When C40 TaGe2 is calculated with DFT-r2SCAN, the enthalpy of formation is -0.2 eV per atom.
When a vacant Bi site in CoBiSe [P2_13] (defect formation energy minimized over growth conditions) is calculated with r2SCAN with HSE06 band edges, the E_form at the VBM (q = +3) is 0.94 eV and the E_form at the VBM (q = +2) is 1.16 eV.
When a self-trapped electron in Rb2NaHoF6 [I4/m] is calculated with DFT-r2SCAN (remark: no self-trapped carrier was found), the polaron binding energy is 0.00 eV.
When the (211) surface of La3Au3Bi4 [I-43d] (ending in Bi over La) is calculated with r2SCAN+rVV10, the WF is 3.8 eV.
When Ta on Hf's site next to Y on Hf's site in HfZrO4 [Pc] (an ordered alloy) is calculated with DFT-HSE06, the (0/+) charge transition level above the VBM is 0.41 eV, the (0/+) charge transition level below the CBM is 5.17 eV, the (-/0) charge transition level above the VBM is 4.83 eV and the (-/0) charge transition level below the CBM is 0.75 eV.
When a N self-interstitial in Ca5Si2N6 [C2/m] is calculated with DFT-HSE06 (remark: further charges may be stable), the (3-/-) charge transition level above the VBM is 2.29 eV and the (3-/-) charge transition level below the CBM is 1.43 eV.
When a disordered solid solution of Pd1−xAux (x = 0.746) [Fm-3m] is calculated with DFT-r2SCAN, the enthalpy of formation is -0.1 eV per atom.
When a S self-interstitial in Sr6SeS5 [C2/m] (defect formation energy minimized over growth conditions) is calculated with r2SCAN+rVV10 with HSE06 band edges, the E_form at the VBM (q = +2) is 1.29 eV, the E_form at the VBM (q = +1) is 1.26 eV, the E_form at the VBM (q = 0) is 1.59 eV, the E_form at the VBM (q = -1) is 5.23 eV and the E_form at the VBM (q = -2) is 7.98 eV.
We ran r2SCAN with HSE06 band edges on a substitutional K impurity at the Ba site in double perovskite MoMgBa2O6 and found that its luminescence band width at 300 K for capture of an electron by the defect with charge 0 is 0.66 eV.
When a disordered solid solution of ScVxP1−xO4 (x = 0.75) [I4_1/amd] is calculated with DFT-r2SCAN, the average nearest-neighbor distance d(V–O) is 1.70 Å and the average nearest-neighbor distance d(P–O) is 1.54 Å.
We ran r2SCAN with HSE06 band edges on a vacant Mg site in trirutile-type MgBi2O6 (in equilibrium with the competing phases the host would decompose into) (remark: further charges may be stable) and found that its defect formation energy E^f for a mid-gap Fermi level is 3.26 eV.
We ran r2SCAN+rVV10 on the (111) surface of AlNb4Te4Se4 [F-43m] (ending in Nb over 3 Se, from the bulk band edges) and found that its EA is 3.7 eV.